Crystal & Space group & Case & Theory & Remark & Result \\
\hline
a free-standing (110) film of 4 cation layers cut from anatase (I41/amd) TiO2 & - & bare & HSE06 on r²SCAN+rVV10 geometries & not checked against measurements; these methods wrongly put other TiO2 phases below rutile & E − E_bulk(rutile, P42/mnm) 748.3 meV per cation; energy of the parent bulk crystal relative to bulk rutile (P42/mnm) -91.7 meV per cation \\
CdAg2Mg & Fm-3m & - & DFT-PBEsol & not checked against measurements & ballistic conductance per unit area across the (001) plane 0.815 ×10¹⁵ S/m²; ballistic conductance per unit area across the (110) plane 0.798 ×10¹⁵ S/m²; ballistic conductance per unit area across the (111) plane 0.838 ×10¹⁵ S/m²; direction-averaged specific Sharvin conductance 0.816 ×10¹⁵ S/m² \\
hexagonal La2O3 & - & nitrogen replacing oxygen (NO), substitutional 1a site bonded to 6 La and 6 O, mean bond length at the site 2.94 Å, atoms exchanged with the pure elemental phases & rev-vdW-DF2 with HSE06 band edges & not checked against measurements & defect formation energy with E_F halfway between the VBM and CBM 4.68 eV; stable charge state q at midgap E_F -1 e \\
an isolated pair of neutral Li and Br atoms & - & lowest electronic state found, relative to the separate atoms & scalar-relativistic CCSD(T) & not checked against measurements; less sure, as one determinant describes the pair poorly & interatomic potential at 0.125 Å 5119.2 eV; interatomic potential at 0.15 Å 3708.6 eV \\
4H-SiC & P63mc & N on C's site next to interstitial O, 4H polytype, charge 0, spin 1/2, on the quasi-cubic site of C, about Cs symmetry, nucleus: Si with 1 N at 1.81 Å and 3 C at 1.87 Å, 2.73 Å from the atom with the most spin & DFT-HSE06 & this charge is never the stable one; rough, as it's sensitive to the k-mesh; the isotropic part lacks core polarization & isotropic hyperfine interaction with the ²⁹Si nucleus -9.43 MHz; axial spin-dipolar term b of the ²⁹Si A-tensor (A∥ = a_iso + 2b) -3.02 MHz \\
a Si vacancy near the interface of SiO2 on 4H-SiC(11-20) & - & 2.3 Å into the 4H-SiC from interface 1 & TASK & one site in one model; the same calculation in HSE06 missed its lab check & (-2/-3) charge transition level above the VBM of 4H-SiC 2.78 eV \\
reaction iPr-amd* → CH3CH(CH3)NC(CH2)NCH(CH3)CH3* + H* on Si-terminated NiSi2(111) & - & iPr-amd: N,N'-diisopropylacetamidinate & RPBE//rev-vdW-DF2 & not checked against measurements & reaction energy with each species adsorbed separately 0.30 eV \\
the gas-phase ion-pair formation e⁻ + IrI4 → IrI3⁺ + I⁻ + e⁻ & - & - & r²SCAN-D4//ωB97X-D3(BJ) & not checked against measurements; a ground state's spin is unsure & thermodynamic threshold (T = 0 K) 6.89 eV \\
clean Si(001)-2×1, strained by −1.5% in its plane & - & reaction Si2H6(g) → SiH3* + SiH3* (dissociative adsorption; the two halves go to facing atoms of two dimer rows) at whichever two nearby dimer atoms give the lowest path (bare Si and bare Si), 2.29 nm² cell & transition-state theory on r²SCAN+rVV10 & this method missed its lab check on barriers; a state with two lone dangling bonds may have a lower, spin-polarized form & log10[k(800 °C)/s⁻¹], starting from the adsorbed state 9.9; log10[k(1000 °C)/s⁻¹], starting from the adsorbed state 10.3 \\
In9Ni4Y11 & Cmmm & relaxed using the r2SCAN functional, c the shortest axis and b the longest & LAK + Boltzmann transport with a constant mean free path & the same calculation in r2SCAN missed its lab check; the mean Hall coefficient's sign depends on the scattering that is assumed; so anisotropic that a polycrystal's value can lie far from the mean & ordinary R_H (B ∥ a, B → 0, 295 K) -6.15 ×10⁻¹⁰ m³/C; initial slope dρ_H/dB of the ordinary Hall resistivity for B ∥ b at 295 K (negative if electron-like) -3.99 ×10⁻¹⁰ m³/C; ordinary weak-field Hall coefficient at 295 K with the field along the c axis (negative for electron-like carriers) 19.9 ×10⁻¹⁰ m³/C; 295 K ordinary Hall coeff. (low field, avg. over directions, − for electrons, + for holes) 3.27 ×10⁻¹⁰ m³/C \\
Sc(cyclo[CCHCHCHCH])Cp2 adsorbed on Al/Sc-terminated Al3Sc(111) & - & - & r²SCAN+rVV10//rev-vdW-DF2 & the same calculation in rev-vdW-DF2 missed its lab check; the surface itself rearranges & formation energy E_f with respect to solid scandium and gaseous CH4 and H2 14.73 eV \\
layer of atomic H on the Ru/Si-terminated CsCl-type RuSi(110) surface & - & H coverage of 9.6 atoms/nm² & RPBE on rescaled rev-vdW-DF2 geometries & the same calculation in rev-vdW-DF2 missed its lab check on pure metals & mean adsorption energy per H atom (H taken from gaseous ½ H2, negative if exothermic) -0.04 eV \\